| Formula | Space group | System | Functional | Result |
|---|---|---|---|---|
| AsI3 (arsenous iodide) | - | free-standing 2D crystal, +2% in-plane biaxial strain | HSE06@PBE | calculated bandgap 2.92 eV |
| ZrTiBr3Cl3 | P31m | +0.5% biaxial strain in the (0001) plane | PBE+D3(BJ) | atomic volume 27.6 Å³ per atom |
| LiNbO3 (lithium metaniobate) | C2/m | +0.5% [010] uniaxial strain | PBEsol | d_max from Li to its first coordination shell 2.066 angstrom; average lateral strain -0.038 % |
| NbReSi4 | C2/m | +1.6% biaxial strain in the (001) plane | PBE | unit-cell parameter a 8.696 angstrom; cell length b 3.281 angstrom; lattice constant c 6.473 angstrom; ρ 7.630 g/cc; average distance from each atom to its closest neighbor 2.645 angstrom; distance from niobium to the closest atom in its first coordination shell 2.650 angstrom |